Calculations on Al<sub>2</sub>CS (space group I-42d) with PBEsol, with HSE06's band energies yield an acoustic scattering fraction of the p-type resistivity ρ<sub>ac</sub>/ρ (nearest 5%) of 20 %, a hole momentum relaxation time of 26 fs, a hole mobility parallel to the c axis of a uniaxial crystal of 47 cm² V⁻¹ s⁻¹, a full-matrix-element hole mobility along the axis where it is largest of 60 cm² V⁻¹ s⁻¹, a magnitude of the thermoelectric power α for hole doping of 10¹⁸ cm⁻³ within that model of 550 μV/K and a HSE06 valence-band density-of-states mass of 1.99 m_e. Calculations on Au<sub>3</sub>Ca<sub>2</sub>Ga<sub>2</sub>(010) surface (space group Cmcm) with DFT (r2SCAN) yield a work function φ of 4.28 eV. Calculations on La4MgMo2O12 (space group P-1) with hybrid DFT (HSE06) (remark: without scattering by spins) yield a lattice contribution to the a-axis thermal conductivity at 300 K (HSE06 + BTE) of 2.32 W m-1 K-1, a κ<sub>lat</sub> along the b axis at 300 K from the phonon Boltzmann equation in HSE06 of 1.88 W m-1 K-1, a κ<sub>L</sub> along c at 300 K (HSE06, phonon BTE) of 2.30 W m-1 K-1, an average lattice thermal conductivity without isotope scattering at 300 K from the Boltzmann transport equation using HSE06 of 2.17 W m-1 K-1 and a κ<sub>L</sub> along the highest-κ<sub>L</sub> direction (BTE, HSE06, 300 K) of 2.36 W m-1 K-1. Calculations on AsSTh (space group P4/nmm) with rev-vdW-DF2 yield a formation energy of -1.64 eV atom⁻¹. With Boltzmann equation in r2SCAN+U, we obtain for MnO<sub>3</sub>Te (space group Pnma) a κ<sub>C</sub>/(κ<sub>P</sub> + κ<sub>C</sub>) at T = 300 K (r2SCAN+U phonon BTE) of 19.05 % and a mean phonon Γ/ω at 300 K (r2SCAN+U BTE) of 4.35 %. Calculations on As<sub>2</sub>Mg<sub>2</sub>Zn (space group P3m1) with DFT (r2SCAN) yield a maximum directional lattice thermal conductivity at 300 K from the Boltzmann transport equation with r2SCAN of 2.07 W m-1 K-1 and a lattice thermal conductivity enhancement on isotopic purification at 300 K (r2SCAN) of 1.16 %. With hybrid DFT (HSE06), we obtain for ceria (CeO2) (space group Fm-3m) (temperature: 300) a κ<sub>L</sub> along c at 300 K (HSE06, phonon BTE) of 13.39 W m-1 K-1. Measurements on it find a thermal conductivity of 12.1 W/(m K) (ceramic, 99+% pure, density 7.0 g/cm3). With r2SCAN+rVV10, we obtain for Cd<sub>4</sub>Te<sub>5</sub>Zn (space group I-4) a shear modulus μ of 15 GPa and an elastic modulus (E) of 41 GPa.